Crystal, Symmetry, System, experiment, Functional, Remark, Calculated band gap [eV]
Co-Ni-Al compound CoNi4Al5, P3m1, -2.4% biaxial strain in the (0001) plane, -, HSE06 hybrid DFT, -, 0.00
titanium vanadium chromium nitride (Ti3VCrN5), R3m, -, -, HSEsol, -, 0.00
Rh2Pt4In7Sn, Pm, +1.6% uniaxial strain along [100], -, HSE12, -, 0.00
2H-MoTe2, P63/mmc, +1.5% biaxial strain in the (11-20) plane, "unstrained MoTe2 (2H, P63/mmc): band gap 1.0 eV (bulk, indirect)", HISS, -, 1.28
Sc-Fe-Al compound Sc4FeAl3, P4/mmm, "+2.4% biaxial strain in the (001) plane, other dimensions held", -, r2SCAN meta-GGA, -, 0.00
sinoite (Si2N2O), -, +1.2% shear strain between [100] and [001], -, M08-HX, -, 8.27
tungsten palladium silicide (WPdSi), Pnma, on the lattice of TiPdSi, -, HSE03, -, 0.00
Ag-Pt compound Ag5Pt2, I4/mmm, -, -, HSE06 hybrid DFT, -, 0.00
CdPt4PdSb, P4/mmm, -, -, HSE12s, -, 0.00
Ca-Co-Ir-Pb compound Ca4Co3Ir3Pb2, R-3m, +2% biaxial strain in the (0001) plane, -, GGA-PBEsol, -, 0.00
Be5Fe, F-43m, -, -, HSE12s, -, 0.00
Sc2H2FBr3, P3m1, +2.25% shear strain between [11-20] and [0001], -, HSE06+D3, -, 4.02
hafnium ruthenium palladium phosphide (Hf2RuPdP2), P-4m2, -, -, GGA-PBEsol, -, 0.48
K6AsBi, P-6m2, "+1% biaxial strain in the (10-10) plane, other dimensions held", -, r2SCAN meta-GGA, -, 0.40
In3AlN2Sb2, Cm, -, -, HSE06 hybrid DFT, -, 0.00
CdLa2MnO6, R3, R3 order with 43% unlike pairs, -, r2SCAN meta-GGA, -, 2.59
Sr-Zn compound SrZn5, F-43m, on the lattice of SrAg5, -, HSE06 hybrid DFT, -, 0.00
Mo4SSe3Te4, Cm, -, -, HSE06@PBE, -, 1.00
Cd-In compound Cd3In, Pm-3m, +0.8% biaxial strain in the (001) plane, -, r2SCAN-L, -, 0.00
X2-Sc2SiO5, C2/c, +0.75% biaxial strain in the (001) plane, -, DFT-LDA, -, 4.26
C18H10F2N2O4, P21/c, at 2 GPa, -, PBEsol+D3(BJ), -, 0.00
C18H4F4N4S4, P-1, at 3 GPa, -, HSE06+D3, -, 1.65
Pb3H4Br2, P-3m1, -, -, GGA-PBEsol, doubtful: the gap is so narrow that the bands may be crossed or inverted, 0.06
Ge2Sn2S5Se3, P3m1, at 2 GPa, -, DFT-LDA, doubtful: the gap is so narrow that the bands may be crossed or inverted, 0.02